DFT results

Calculations on AlMe2(OiPr) adsorbed on bare NiAl(110) (molecular adsorbate, areal density 1.08 nm⁻²) with r2SCAN+rVV10 (remark: this method missed its lab check; counts from the monomer, though the vapour can be largely dimers) yield an adsorption energy, defined as E(adsorbate/surface) − E(surface) − E(free adsorbate) of -2.08 eV.
With optB86b-vdW on r2SCAN geometries, we obtain for a neutral carbon vacancy defect (VC) in NbC (#225) (remark: not checked against measurements) a formation energy relative to diamond of 0.13 eV.
Calculations on a Zn atom (with a share of the trapped electrons; neighbours O at 1.98, 2.04 and 2.19 Å; nearest metal Ga at 2.37 Å; 2.45 Å from the defect) at interstitial H (charge -1; as a hydroxyl; nearest metals Ga at 2.3 Å, Zn at 2.5 Å, Ga at 2.8 Å, Zn at 2.8 Å and Ga at 2.9 Å) in amorphous phase of In-Ga-Zn-O with 1:3:2 cation stoichiometry with r²SCAN (remark: not checked against measurements; a learned potential made the glass; metals trap two of the electrons, and in HSE06 such forms are almost never as stable as charge +1; without the cell's charged background, about 0.2 eV higher per unit of positive charge; with the core hole its sign may differ) yield an initial-state ΔBE(Zn 1s) vs. the Zn mean in the defect-free film of 0.69 eV and a defect-induced initial-state shift in the Zn 1s binding energy of the same atom of -0.03 eV.
Calculations on the reaction Hf(NMe2)4 → C8H23HfN4* + H* (by C-H scission; Hf(NMe2)4 = tetrakis(dimethylamido)hafnium) at a full inhibitor layer of acetylacetone (enol) (bound by Hacac → C5H7O2* + ½ H2; 2.7 per nm²) on pristine Co(0001) (cell footprint 1.47 nm²) with optB88-vdW//r2SCAN+rVV10 (remark: not checked against measurements; from a constrained structure, not a true saddle; the inhibitors move aside, over an unknown barrier) yield a transition-state energy relative to the separated reactants of 0.48 eV and an activation barrier from the adsorbed state of 1.38 eV.
Calculations on a surface Al atom (bonded to 3 O, and to C of the adsorbate; 0.5 Å above the adsorbate-free surface's top heavy atom; one of 2 alike) beside intact adsorbed MgCp2 on bare α-Al2O3(0001) (coverage 0.73 per nm²) with PBEsol ΔSCF on r2SCAN+rVV10 geometries (remark: its lab check passed, but had no case like this; partly dissociated, with a bond stretched by over 18%) yield an Al 2p3/2 binding energy shift relative to the substrate peak of -0.47 eV.
Calculations on the reaction Mo(C6H6)2(g) + 3 (CH3)2NNH2(g) → Mo(s) + 3 CH3NCH2(g) + 9/2 C2H4(g) + 3 HCN(g) with optB88-vdW//rev-vdW-DF2 (remark: this method missed its lab check, putting depositions too far uphill) yield a ΔE_rxn (electronic) of 4.57 eV, a reaction Gibbs energy at 200 °C with all gaseous species at partial pressures of 1 bar of -1.71 eV, a reaction Gibbs energy at 300 °C with all gaseous species at partial pressures of 1 bar of -2.87 eV and a reaction Gibbs energy at 400 °C with all gaseous species at partial pressures of 1 bar of -4.02 eV.
Calculations on a free-standing (110) film of 6 cation layers cut from tetragonal (P42/nmc) ZrO2 (indexed on a 3.6 × 3.6 × 5.2 Å cell, with 1 × (O replaced by 2 Cl) on each face per 26 Å² cell) with r2SCAN+rVV10 (remark: not checked against measurements; it may have no barrier to the lower form; only metastable; the k-mesh can miss a band edge) yield an electron affinity from the bulk band edge for the surface with the higher vacuum level of 4.45 eV and an electron affinity E_vac − E_C (bulk E_C, lower of the two faces' vacuum levels) of 4.42 eV.
Calculations on a bilayer of H-MoSTe (Te-Mo-S from the bottom) on MoSe2 in AbA CbC stacking (sites lettered from the bottom, anions in capitals, strained to a common lattice) with HSE06 on r2SCAN+rVV10 geometries (remark: not checked against measurements) yield a theoretical band-gap energy of 0.97 eV.
Calculations on *CH2CHCHCO → *CHCHCHCO + *H over Rh(211) with rev-vdW-DF2 (remark: this method missed its lab check) yield an activation barrier relative to the adsorbed reactant of 0.58 eV and a TS energy vs. gas-phase reactant of -2.59 eV.
With r2SCAN-D4/SMD//B3LYP-D4, we obtain for Si-H oxidation of SiH3-H by CH3COOOH(aq) (oxidation in a single elementary step, 1 molar etchant, 3 more waters included explicitly) (remark: this method missed its lab check) a G_rel of the reactant complex (RC) at 25 °C, with the infinitely separated reactants set to zero of 22.5 kJ/mol, a Gibbs energy of the transition state relative to the separated reactants (Si-O forms, H-O forms, Si-H breaks, O-O breaks and H transfer, 25 °C) of 91.4 kJ/mol and a ΔG_PC relative to isolated reactants (T = 25 °C) of -393.1 kJ/mol.
With PBEsol at r2SCAN's lattice, we obtain for C on Si's site in beta-Si3N4 (P63/m) (charge 0, Cs symmetry, local vibrational mode: the 3rd highest of 3, in a phonon gap) (remark: its lab check passed, but had no case like this; may lie within the host's longitudinal optical band) a wave number within the harmonic approximation of 785 cm-1.
Calculations on CH2NH* → CH2N* + H* on the Al-terminated Al3Ta(110) surface with RPBE//rev-vdW-DF2 yield an activation barrier relative to the adsorbed reactant of 1.35 eV and a TS energy vs. gas-phase reactant of 0.54 eV.
With HSE, we obtain for the nitrogen-vacancy pair (NC–VSi) in 4H-SiC (4H, charge state 0, S = 3/2, hexagonal C and quasi-cubic Si sites, approximately Cs symmetry) (remark: such values missed their lab check; a state with opposed spins is lower; not HSE06's ground state; not corrected for spin contamination; values under 150 MHz may be the supercell's) a spin-spin contribution to the zero-field splitting D of 1360 MHz and a magnitude of the zero-field splitting parameter E (spin-spin contribution only) of 35 MHz.
With LAK on r2SCAN geometries, we obtain for the metal with the most spin at an O vacancy holding two H (charge +1; with a neutral H atom or a hole on O) in amorphous In-Zn-O with In:Zn = 1:3 (remark: a learned potential made the glass; the isotropic part lacks core polarization; such forms are almost never the stable ones; some sites aren't minima in HSE06; some sites ionize in HSE06) an isotropic ⁶⁷Zn hyperfine coupling (mean over 4 sites where that is Zn) of -30.0 MHz, an isotropic ⁶⁷Zn hyperfine coupling (lowest of 4 sites where that is Zn) of -58.0 MHz, an isotropic ⁶⁷Zn hyperfine coupling (highest of 4 sites where that is Zn) of -5.0 MHz and a scatter (1σ) of the isotropic ⁶⁷Zn hyperfine coupling (over 4 sites where that is Zn) of 29 MHz.
Calculations on the reaction Ta(NH3)Cp(CO)2* → Ta(NH3)Cp(CO)* + CO* on N-terminated ε-TaN(10-11) with harmonic transition-state theory on optB88-vdW//rev-vdW-DF2 (remark: the same calculation in rev-vdW-DF2 missed its lab check on barriers; a bond is so stretched that an adsorbate may be little more than its pieces; a pose with a barely broken bond is lower; the barrier may be far too high, as the path may not begin at the reactant's lowest pose; an earlier saddle may be higher) yield a log10 k_fwd (s⁻¹) at 200 °C of 10.4, a log10 k_fwd (s⁻¹) at 300 °C of 10.8 and a log10 k_fwd (s⁻¹) at 400 °C of 11.1.
With a mean-field microkinetic model on optB88-vdW//rev-vdW-DF2 (worse than guessing on published processes), we obtain for thermal ALD of Ir on Ir(111) from Ir(EtCp)(cod), then N2H4 (doses: 10 Pa for 2 s then 100 Pa for 10 s, with 5 s purges, cod: 1,5-cyclooctadiene) (remark: this model missed its lab check; the model has no sink for the precursor's carbon, so any that stays limits growth; no growth of Ir, with solid C favoured; that may be false, as this functional puts deposition too far uphill) a net growth per cycle of iridium at a deposition temperature of 200 °C of 0.00 atoms/nm² and a net growth per cycle of iridium at a deposition temperature of 300 °C of 0.018 atoms/nm².